Task: estimate the r2SCAN ΔSCF on r2SCAN+rVV10 geometries result for a surface N atom (bonded to 3 Ga, and to C of the adsorbate; 0.1 Å above the adsorbate-free surface's top heavy atom) beside intact adsorbed hexafluoroacetylacetone (enol) on clean GaN(10-10) (areal coverage of 1.01 per square nanometer) (remark: its lab check passed, but had no case like this; at best metastable, as a reacted form is lower).
Answer: binding energy Eb of the nitrogen 1s level with respect to the vacuum level of the surface without adsorbates (calibrated to one measured line) 402.52 eV, XPS chemical shift of N 1s from the substrate component 0.73 eV, initial-state part of BE(N 1s) − BE(substrate N 1s) 0.42 eV and ΔBE_final(N 1s) vs. substrate peak 0.31 eV

Q: What does DD-PBE0 give for interstitial hydrogen in amorphous indium gallium oxide (In:Ga = 1:1) (180-atom cell, configuration 1, Fermi energy at the conduction band edge, ½H2 reference) (remark: a learned potential made the glass; the activation energy is too high, to judge by measurements)?
A: The E_f + Em (lowest formation energy, long-range migration barrier), q = +1 is 0.53 eV.

Task: estimate the ωB97X-D3(BJ) result for gaseous IrH(SiHCl2)(C2H4)(acac) (acac: acetylacetonate).
Answer: magnitude of the dipole moment 5.77 D

Task: estimate the ωB97M-V/SMD//B3LYP-D4 result for Si-N bond breaking by acid hydrolysis (H3O⁺ in water, Si3N4 cluster model Si(NH2)3-NH2) (no extra explicit waters, [etchant] = 1 mol/L, by an associative mechanism) (remark: this method missed its lab check; with so few waters the separated reactants lie too high, so the etchant seems too reactive).
Answer: electronic energy of the reactant complex relative to the isolated reactants -130.9 kJ/mol, electronic energy of the first transition structure (Si–O formation accompanied by H transfer) measured from the reactants at infinite separation -75.8 kJ/mol, electronic energy of the intermediate (IM, adduct) relative to the separated-reactant asymptote -214.1 kJ/mol, electronic energy ΔE of the second TS (rupture of the Si–N bond) measured from the separated reactants -165.4 kJ/mol and electronic energy of the post-reactive complex measured from the reactants at infinite separation -188.8 kJ/mol

Q: What does RPBE//rev-vdW-DF2 give for the CCHCHCHCC/WSi2(112) adsorption system (tetragonal phase, Si-terminated, 14.5 Si/nm² preadsorbed) (simulation cell of 1.24 nm² in the surface plane) (remark: the same calculation in rev-vdW-DF2 missed its lab check on clean surfaces; the surface itself rearranges; the layer rearranges into a higher form than its reference, and a lower one may exist; the search may have missed a lower arrangement of the layer; the clean surface was searched harder than the layer)?
A: The adsorption energy relative to that on the clean surface (positive = destabilized) is 0.02 eV.

Task: estimate the r2SCAN result for LiO3Ta (R3c, No. 161) (LiNbO3-type phase, biaxial tension in (11-20), εxx = εyy, σzz = 0, z normal to the plane) (remark: past the first instability in r2SCAN).
Answer: strain energy at 8% biaxial strain 97.1 meV atom⁻¹, strain energy at 10% biaxial strain 138.5 meV atom⁻¹, strain energy at 12% biaxial strain 182.7 meV atom⁻¹, strain energy at 14% biaxial strain 229.0 meV atom⁻¹, strain energy at 15.2% biaxial strain 257.8 meV atom⁻¹ and strain energy at 16% biaxial strain 276.4 meV atom⁻¹

Task: estimate the DD-PBE0 on HSE06 geometries result for C on Al's site next to La on Al's site in alpha-Al2O3 (R-3c) (charge +2, spin 1/2, about C1 symmetry, nucleus: O with 2 Al at 1.83 to 1.85 Å, 1 O at 2.08 Å and 1 La at 2.14 Å, with the most spin).
Answer: isotropic hyperfine parameter a for ¹⁷O -104 MHz, anisotropic ¹⁷O hyperfine coupling constant b (A∥ = a + 2b) -88.4 MHz, ¹⁷O quadrupole coupling constant -9.46 MHz and integrated spin magnetization in the atom's Voronoi volume 0.529 electrons

Task: estimate the LAK on r2SCAN geometries result for an O atom (bonded to 1 Ga and 3 Zn; to 1 Ga and 2 Zn without the defect; 3.73 Å from the defect) at interstitial H (charge +1; as a hydroxyl; nearest metals Zn at 2.4 Å, Zn at 2.4 Å, Zn at 2.4 Å, Ga at 2.6 Å and Zn at 2.8 Å) in a-Ga-Zn-O (cation ratio Ga:Zn = 1:2) (remark: such values missed their lab check; a learned potential made the glass; includes a lasting rearrangement of the glass).
Answer: oxygen-17 quadrupolar coupling C_Q -2.22 MHz

Q: What does HSE06 give for a Be dopant on a Si site (Be_Si) in 4H-CSi (4H polytype, charge 0, spin 1, on the hexagonal site of Si, about Cs symmetry, nucleus: Si with 4 C at 1.87 to 1.90 Å, 1.87 Å from the atom with the most spin, mean of 2 alike, the lower in isotropic coupling's size of 2 such)?
A: The integrated spin magnetization in the atom's Voronoi volume is 0.007 electrons, the Ns↑ − Ns↓ in the atom's PAW sphere is -0.002 electrons, the net p-electron spin within the atom's projector augmented-wave sphere is -0.002 electrons and the d-orbital spin population in the atom's PAW sphere is 0.009 electrons.

Task: estimate the ωB97M-V//ωB97X-D3(BJ) result for the product complex of the gas-phase protolysis ScHCl2 + H2 → ScH2Cl + HCl (singlet) (remark: not checked against measurements).
Answer: 298 K enthalpy referenced to the isolated reactants 158.5 kJ/mol

Q: What does optB88-vdW//rev-vdW-DF2 give for the reaction HCl* → Cl* + H* on Al/Ir-terminated IrAl(110) precovered with 7.8 Cl per nm² (simulation cell of 1.02 nm² in the surface plane) (remark: not checked against measurements; the layer rearranges into a higher form than its reference, and a lower one may exist)?
A: The surface reaction energy ΔE, each adsorbate in its own cell is 0.05 eV.

Task: estimate the HSE06-D3(BJ)//r2SCAN+rVV10 result for the reaction O-BH2* + NH3 → O-BH(NH2)* + H2 (co-reactant's ligand exchange; following O-H* + BH3 → O-BH2* + H2; the grafted B is bonded to one O of the surface) on α-cristobalite SiO2(101) surface with 4.9 single silanol groups/nm² (periodic cell with a 1.63 nm² cross section).
Answer: computed initial band gap Eg of the thin slab with its surface states 7.10 eV, E_HOMO (slab, vs. vacuum, before reaction) -8.51 eV, vacuum-aligned lowest empty level of the slab before the surface reaction -1.41 eV, computed band gap of the thin slab at the transition state (surface states included) 6.74 eV, computed post-reaction bandgap of the thin slab with surface states included and any volatile product desorbed 7.19 eV and highest occupied level of the slab relative to the vacuum level after the reaction and removal of any gaseous product -8.29 eV

Q: What does TASK give for a Ge vacancy near the interface of HfO2/SiO2 on Si0.75Ge0.25(001) strained to Si (1.7 Å into the Si0.75Ge0.25 from interface 4, the lower (001) face of Si0.75Ge0.25 against SiO2, at a site bonded to 4 Si) (remark: one site in one model; one charge is only metastable; includes a wider rearrangement of the stack; the defect moves or rebonds away from this site; the same calculation in HSE06 missed its lab check)?
A: The defect transition level (0/-1) above EV of Si0.75Ge0.25 is 1.24 eV.

Task: estimate the r2SCAN+rVV10 on r2SCAN geometries result for an extra La atom in organosilicate glass (SiCOH) with one methyl group to each Si (charge +1, mean over cells) (remark: not checked against measurements; the glass is a bond-switching model; a saddle is unconfirmed; a lower path may be missing; charge or spin leaves the guest in some cells).
Answer: ΔE‡ for 10 Å migration from the lowest-energy site 3.32 eV

Task: estimate the ωB97X-D3(BJ) result for the gas-phase protolysis Ni(CH2CHCH2)Cp + (CH3)2NNH2 → Ni(CH3N(CH3)NH)Cp + CH3CHCH2.
Answer: R_Ni–C (reacting bond in reactant 1) 1.94 Å, Mayer bond order of the first reactant's reacting nickel–carbon bond 1.96, net charge on the Ni atom in reactant 1 by Hirshfeld partitioning 0.10 e, length of the hydrogen–nitrogen bond that reacts in the second reactant 1.01 Å and Mayer bond order of the reacting H-N bond in the second reactant 0.99

Q: What does r2SCAN give for interstitial N next to a vacancy of Al in PdAl (P213) (remark: another form may be the real one)?
A: The relaxation volume in a 216-site supercell is 0.4 Å³, the shortest defect–Al distance is 1.89 Å, the d(N–vac) is 1.72 Å and the Bader charge of the N defect atom is -1.65 e.

Task: estimate the rev-vdW-DF2 result for the reaction Al(CH3)2* + ZrBr4* → Al(CH3)2Br* + ZrBr3* on Al-terminated D023-ZrAl3(110) (remark: this method puts whole depositions too far uphill).
Answer: surface reaction energy ΔE, each adsorbate in its own cell 0.35 eV

Task: estimate the transition-state theory on rev-vdW-DF2//r2SCAN+rVV10 result for the reaction B2H6(g) → BH3* + BH3* (dissociative adsorption; the two halves go to neighbouring atoms of two dimers in one row) at whichever two nearby dimer atoms give the lowest path (bare Ge and bare Ge) on bare Ge(001)-2×1 surface (2.56 nm² slab cell) (remark: r2SCAN+rVV10 missed its lab check on barriers).
Answer: log rate (base 10, s⁻¹ per free site) with the gas at 1 Torr as the initial state, at 300 °C -1.7, log rate (base 10, s⁻¹ per free site) with the gas at 1 Torr as the initial state, at 400 °C -1.0, log rate (base 10, s⁻¹ per free site) with the gas at 1 Torr as the initial state, at 500 °C -0.4, log10 of the rate constant in s⁻¹ from an intermediate at 300 °C 5.8, log10 of the rate constant in s⁻¹ from an intermediate at 400 °C 7.1 and log10 of the rate constant in s⁻¹ from an intermediate at 500 °C 8.0

Q: What does ωB97M-V//ωB97X-D3(BJ) give for the gas-phase dissociative ionization e⁻ + SbCl3(OMe2) → SbCl2(OMe2)⁺ + Cl + 2 e⁻ (remark: not checked against measurements)?
A: The thermodynamic threshold energy at 0 K is 10.09 eV.

Q: What does HSE06 ΔSCF on r2SCAN geometries give for an O atom (neighbours Ga at 1.88 Å (which has 5 O), Ga at 1.90 Å (4 O), Ga at 1.98 Å (6 O), Zn at 2.48 Å (4 O); 2.59 Å from the defect) at interstitial H (charge -1; as H on metal; nearest metals Zn at 1.7 Å, Ga at 1.7 Å, Zn at 2.5 Å, Ga at 2.9 Å and Ga at 3.1 Å) in a-Ga-Zn-O (cation ratio Ga:Zn = 5:1) (remark: not checked against measurements; a learned potential made the glass; usually not the lowest form at this charge; without the cell's charged background, about 0.2 eV higher per unit of positive charge)?
A: The ΔEB(O 1s) with respect to the pristine-film O average is -1.11 eV.

Q: What does r2SCAN on r2SCAN+rVV10 geometries give for a surface O atom (bonded to 2 Ga, and to C of the adsorbate; 0.1 Å above the adsorbate-free surface's top heavy atom) beside intact adsorbed Mo(CO)6 on bare β-Ga2O3 (010) surface (areal coverage of 0.73 per square nanometer) (remark: the surface is metastable, as it has a lower form)?
A: The atoms-in-molecules (AIM) charge on O in the ground state is -1.22 e and the QTAIM charge of O in the presence of the core hole, including the hole's charge is -0.76 e.

Task: estimate the r2SCAN result for a Ga atom (bonded to 5 O; 3.35 Å from the defect) at interstitial H (charge -1; as H on metal; nearest metals In at 1.8 Å, In at 2.0 Å, Ga at 2.4 Å, Ga at 3.3 Å and Ga at 3.6 Å) in a-In-Ga-O (cation ratio In:Ga = 2:1) (remark: not checked against measurements; a learned potential made the glass; usually not the lowest form at this charge; without the cell's charged background, about 0.2 eV higher per unit of positive charge; with the core hole its sign may differ).
Answer: initial-state Ga 1s core-level binding energy shift relative to the Ga average in the defect-free film -0.15 eV and initial-state chemical shift of the Ga 1s XPS binding energy from the same atom's defect-free value -0.07 eV

Task: estimate the optB88-vdW//rev-vdW-DF2 result for N-covered Ni2Al3(10-11) surface with Al termination (atomic N adlayer) (simulation cell of 1.21 nm² in the surface plane) (remark: not checked against measurements; the surface itself rearranges).
Answer: mean formation energy per adsorbate at 10.8 per nm², against N2(g) -1.58 eV

Task: estimate the r2SCAN+rVV10 result for the reaction Si-H + HBr → Si-Br + H2 of one molecule with one Si-H bond in amorphous SiCN:H with a hydrogen content of 21 at.% (simulation cell Si46N32C26H28) (at one 1.49 Å bond picked for a low transition state, with the attacked Si bonded to H at 1.49, N at 1.81, C at 1.94 and C at 2.13 Å, and the leaving H to 1 Si) (remark: this method missed its lab check on reaction energies; the glass is a bond-switching model; this glass's gap and easiest reactions may be those of defects).
Answer: ΔGr (byproduct removed to the gas phase, T = 25 °C, pi = 1 bar for every gas) -0.76 eV, ΔGr (byproduct removed to the gas phase, T = 400 °C, pi = 1 bar for every gas) -0.67 eV and ΔGr (byproduct removed to the gas phase, T = 900 °C, pi = 1 bar for every gas) -0.58 eV